DFT results

LDA (VWN) run on CuO (P42/mmc), +3% biaxial strain in the (100) plane finished: mean density of states in a window of roughly ±0.2 eV centred on EF = 0.572 states/eV per atom, Fermi-surface average of vF = 2.867 10⁵ m/s